Compound	Space group	Functional	ε$_1$ at 633 nm	Imaginary dielectric function ε$_2$(633 nm)
Ir$_6$Ta$_7$B$_8$	P6/m	DFT-r2SCAN	0.09	27
TiHfSbP	P-3m1	DFT-r2SCAN	4.8	17
Rh4Sn3P	Pm	DFT-r2SCAN	5.3	21
AlRu$_4$Ti$_3$	R-3m	DFT-r2SCAN	26	34